1. gaseous In(SH), name: (sulfanyl)indium: ωB97M-V without VV10//ωB97X-D3(BJ) permanent dipole moment 2.52 D
2. Al + P system (two neutral atoms in free space), most stable electronic state found, plus sign indicates excess positive charge on the P side: scalar-relativistic r²SCAN electric dipole moment μ(r = 0.4 Å) -0.37 D, electric dipole moment μ(r = 0.45 Å) -2.45 D, electric dipole moment μ(r = 0.5 Å) -0.58 D, electric dipole moment μ(r = 0.6 Å) -0.66 D, electric dipole moment μ(r = 0.7 Å) -0.76 D, electric dipole moment μ(r = 0.8 Å) -0.80 D
3. gaseous Bi(OEt)3: PBE0-D3(BJ) dipole moment μ 1.07 D, E(HOMO) -7.34 eV, calculated frontier orbital energy gap 6.52 eV, zero-point correction 550.2 kJ mol⁻¹, absolute entropy at 298 K (standard state) 525 J/(mol K), strongest infrared absorption peak, harmonic wavenumber 1088 cm-1
4. gaseous Ti(OMe)4(NH3): PBE0-D3(BJ) dipole moment μ 0.38 D, E(HOMO) -7.06 eV, calculated frontier orbital energy gap 6.42 eV, zero-point correction 537.0 kJ mol⁻¹, absolute entropy at 298 K (standard state) 578 J/(mol K), strongest infrared absorption peak, harmonic wavenumber 1142 cm-1
5. gaseous InBr3(CO): PBE0-D3(BJ) dipole moment μ 2.30 D, E(HOMO) -8.47 eV, calculated frontier orbital energy gap 5.98 eV, zero-point correction 23.1 kJ mol⁻¹, absolute entropy at 298 K (standard state) 439 J/(mol K), strongest infrared absorption peak, harmonic wavenumber 2292 cm-1
6. Kr + Tl system (two neutral atoms in free space), most stable electronic state found, plus sign indicates excess positive charge on the Tl side: scalar-relativistic r²SCAN electric dipole moment μ(r = 1.4 Å) -4.47 D, electric dipole moment μ(r = 1.5 Å) -4.63 D, electric dipole moment μ(r = 1.6 Å) -4.69 D, electric dipole moment μ(r = 1.8 Å) -4.48 D, electric dipole moment μ(r = 2 Å) -3.95 D, electric dipole moment μ(r = 2.2 Å) -3.29 D
7. gaseous HfCp2(OH), name: bis(cyclopentadienyl)(hydroxo)hafnium: ωB97M-V without VV10//ωB97X-D3(BJ) permanent dipole moment 1.29 D
8. gaseous Si(NEtMe)4: PBE0-D3(BJ) dipole moment μ 0.13 D, E(HOMO) -5.83 eV, calculated frontier orbital energy gap 5.61 eV, zero-point correction 1172.4 kJ mol⁻¹, absolute entropy at 298 K (standard state) 665 J/(mol K), strongest infrared absorption peak, harmonic wavenumber 1042 cm-1
9. gaseous AlH3: ωB97X-D3(BJ) total dipole moment 0.00 D
10. gaseous Si3H8, name: trisilane: ωB97M-V without VV10//ωB97X-D3(BJ) permanent dipole moment 0.11 D
11. gaseous Al(iPr-guan)3, from the crystal with space group P-1, 2 formula units per primitive cell, hypothetical packing copied from the In analogue: rev-vdW-DF2 permanent dipole moment 0.03 D, minimum harmonic wave number 49 cm-1, mean Al-N bond length 2.036 angstrom
12. gaseous TiH: PBE0-D3(BJ) dipole moment μ 2.65 D, E(HOMO) -4.71 eV, calculated frontier orbital energy gap 3.15 eV, zero-point correction 9.4 kJ mol⁻¹, absolute entropy at 298 K (standard state) 212 J/(mol K), strongest infrared absorption peak, harmonic wavenumber 1566 cm-1
13. gaseous Cu(guan)2, guan: N,N'-diisopropyl-2-dimethylamidoguanidinato: PBE0-D3(BJ) dipole moment μ 0.45 D, E(HOMO) -5.51 eV, calculated frontier orbital energy gap 4.52 eV, zero-point correction 1522.2 kJ mol⁻¹, absolute entropy at 298 K (standard state) 834 J/(mol K), strongest infrared absorption peak, harmonic wavenumber 1589 cm-1
14. gaseous GaF3(thf), name: trifluoro(tetrahydrofuran)gallium: ωB97M-V without VV10//ωB97X-D3(BJ) permanent dipole moment 6.93 D
15. Nb + Xe system (two neutral atoms in free space), most stable electronic state found, plus sign indicates excess positive charge on the Xe side: scalar-relativistic r²SCAN electric dipole moment μ(r = 0.35 Å) -2.87 D, electric dipole moment μ(r = 0.4 Å) -3.87 D, electric dipole moment μ(r = 0.45 Å) -3.51 D, electric dipole moment μ(r = 0.5 Å) -2.76 D, electric dipole moment μ(r = 0.6 Å) 0.85 D, electric dipole moment μ(r = 0.7 Å) 1.66 D
16. Ba + Hg system (two neutral atoms in free space), most stable electronic state found, plus sign indicates excess positive charge on the Hg side: scalar-relativistic r²SCAN electric dipole moment μ(r = 0.4 Å) -1.54 D, electric dipole moment μ(r = 0.45 Å) -2.43 D, electric dipole moment μ(r = 0.5 Å) -2.69 D, electric dipole moment μ(r = 0.6 Å) -2.47 D, electric dipole moment μ(r = 0.7 Å) -1.02 D, electric dipole moment μ(r = 0.8 Å) 2.16 D